Computed values

Task: estimate the r2SCAN+rVV10 result for a hexagonal TiSe (10-10)/TiO2 (101) [I41/amd] stack (remark: this method failed a lab check: work of separation).
Answer: work of separation 0.87 J/m²

Task: estimate the r2SCAN+rVV10 result for the AgMg (110)–Ta-terminated Ta2B (001) (CuAl2 structure) interface.
Answer: work of separation 2.96 J/m², work of adhesion (at most twice the metal's surface energy) 2.18 J/m², contact angle 0 degrees and spacing 2.50 Å

Task: estimate the r2SCAN+rVV10 result for a bcc Nb (110)/orthorhombic PdSe2 (001) stack (remark: this method failed a lab check: work of separation).
Answer: work of separation 2.87 J/m²

Q: What does r2SCAN+rVV10 give for an orthorhombic Ca2SnO4 (101)/cubic LaAlO3 (110) stack?
A: The work of separation is 1.40 J/m², the shortest distance across is 1.82 Å and the interface dipole is -1.12 eV.

Task: estimate the r2SCAN+rVV10 result for the Rh (001)–ZrO2 (100) (polar orthorhombic hafnia structure) interface (remark: this method failed a lab check: a work of adhesion's change between two substrates).
Answer: work of separation 1.91 J/m², work of adhesion (at most twice the metal's surface energy) 1.91 J/m² and contact angle 112 degrees

Task: estimate the r2SCAN+rVV10 result for the Cu (111)–Ta-terminated Ta2N (0001) (ε-Fe2N structure) interface.
Answer: work of separation 4.39 J/m², work of adhesion (at most twice the metal's surface energy) 3.71 J/m², contact angle 0 degrees and spacing 2.17 Å

Q: What does r2SCAN+rVV10 give for Fm-3m YSe(100) on I4/mmm Bi2O2Te(112) (remark: this method failed a lab check: work of separation)?
A: The work of separation is 1.35 J/m².

Task: estimate the r2SCAN+rVV10 result for R-3 TiNb3O6(11-20) on C2/c BiO2(001).
Answer: work of separation 2.47 J/m², shortest distance across 1.68 Å and interface dipole -0.10 eV

Task: estimate the r2SCAN+rVV10 result for a bcc Ta (100)/orthorhombic Ag3Sn (001) stack.
Answer: work of separation 3.02 J/m², shortest distance across 2.78 Å and contact potential -0.45 eV

Task: estimate the r2SCAN+rVV10 result for a tetragonal PbTiO3 (100)/tetragonal MgF2 (110) stack.
Answer: work of separation 0.81 J/m², shortest distance across 2.00 Å and interface dipole -0.86 eV

Task: estimate the r2SCAN+rVV10 result for a trigonal Sc2C (0001)/cubic InP (110) stack (remark: this method failed a lab check: work of separation).
Answer: work of separation 2.48 J/m²

Q: What does r2SCAN+rVV10 give for Fm-3m Co2MnSi(211) on I41/amd Sn(110)?
A: The work of separation is 2.63 J/m², the shortest distance across is 2.59 Å and the contact potential is -0.21 eV.

Task: estimate the r2SCAN+rVV10 result for a hexagonal Nb5N6 (0001)/trigonal Co2AlSi2 (0001) stack.
Answer: work of separation 2.31 J/m², shortest distance across 2.54 Å and contact potential -1.57 eV

Q: What does r2SCAN+rVV10 give for an orthorhombic Sr3Sn2O7 (100)/rhombohedral NaHoS2 (10-14) stack?
A: The work of separation is 1.41 J/m², the shortest distance across is 2.27 Å and the interface dipole is -2.68 eV.

Task: estimate the r2SCAN+rVV10 result for Fm-3m NdSb(100) on R-3m RbLaO2(0001) (remark: this method failed a lab check: work of separation).
Answer: work of separation 0.26 J/m²

Q: What does r2SCAN+rVV10 give for a cubic NiAl (110)/tetragonal PrSF (001) stack (remark: this method failed a lab check: work of separation)?
A: The work of separation is 0.98 J/m².

Q: What does r2SCAN+rVV10 give for a hexagonal Ho (10-10)/monoclinic Al2O3 (100) stack (remark: this method failed a lab check: work of separation)?
A: The work of separation is 1.01 J/m².

Task: estimate the r2SCAN+rVV10 result for an orthorhombic NiSi (001)/hexagonal Ti2AlC (0001) stack.
Answer: work of separation 4.34 J/m², shortest distance across 2.37 Å and contact potential -0.12 eV

Task: estimate the r2SCAN+rVV10 result for a cubic La (111)/cubic Li2S (110) stack (remark: this method failed a lab check: work of separation).
Answer: work of separation 0.97 J/m²

Task: estimate the r2SCAN+rVV10 result for the Cu (001)–YB6 (111) (calcium hexaboride structure) interface.
Answer: work of separation 2.43 J/m², work of adhesion (at most twice the metal's surface energy) 2.43 J/m², contact angle 78 degrees and spacing 1.53 Å

Q: What does r2SCAN+rVV10 give for Fddd TiGe2(010) on R-3 ZnGeO3(0001) (remark: this method failed a lab check: work of separation)?
A: The work of separation is 0.90 J/m².

Task: estimate the r2SCAN+rVV10 result for an orthorhombic SrH2 (001)/tetragonal Cu2CdSiTe4 (001) stack.
Answer: work of separation 1.01 J/m², shortest distance across 1.63 Å and interface dipole -1.68 eV

Q: What does r2SCAN+rVV10 give for Fm-3m RbBr(110) on I4/mmm Dy2O2Te(103)?
A: The work of separation is 0.38 J/m², the shortest distance across is 2.82 Å and the interface dipole is -0.89 eV.

Q: What does r2SCAN+rVV10 give for Fm-3m TaC(100) on Fm-3m Ar(111) (remark: this method failed a lab check: work of separation)?
A: The work of separation is 0.22 J/m².

Q: What does r2SCAN+rVV10 give for a monoclinic SrBi2O4 (100)/tetragonal CuGaTe2 (110) stack?
A: The work of separation is 0.57 J/m², the shortest distance across is 1.84 Å and the interface dipole is -2.24 eV.

Q: What does r2SCAN+rVV10 give for an apatite Ca5P3O12F (11-20)/orthorhombic Ag3PSe4 (010) stack?
A: The work of separation is 0.49 J/m², the shortest distance across is 2.37 Å and the interface dipole is -0.98 eV.

Q: What does r2SCAN+rVV10 give for the Al (001)–TeO2 (101) (paratellurite structure) interface (remark: the interface didn't stay intact; this method failed its lab check)?
A: The work of separation is 3.08 J/m², the work of adhesion (at most twice the metal's surface energy) is 2.39 J/m² and the contact angle is 0 degrees.

Task: estimate the r2SCAN+rVV10 result for a rhombohedral As (0001)/hexagonal TaSi2 (10-10) stack.
Answer: work of separation 1.54 J/m², shortest distance across 2.42 Å and contact potential 0.67 eV

Task: estimate the r2SCAN+rVV10 result for Pa-3 MgTe2(100) on R3m Ga3PO7(11-20).
Answer: work of separation 1.20 J/m², shortest distance across 1.96 Å and interface dipole -0.17 eV

Task: estimate the r2SCAN+rVV10 result for a tetragonal FePt (001)/orthorhombic BaTiO3 (100) stack (remark: this method failed a lab check: work of separation).
Answer: work of separation 3.41 J/m²

Task: estimate the r2SCAN+rVV10 result for the Al (001)–K-terminated KMgF3 (001) (cubic perovskite structure) interface (remark: the interface didn't stay intact; this method failed a lab check: a work of adhesion's change between two substrates).
Answer: work of separation 0.30 J/m², work of adhesion (at most twice the metal's surface energy) 0.30 J/m² and contact angle 138 degrees

Task: estimate the r2SCAN+rVV10 result for P4/nmm Ba2OTe(001) on P-4m2 Ga2AsP(001) [zincblende (100)].
Answer: work of separation 0.53 J/m², shortest distance across 2.66 Å and interface dipole -1.39 eV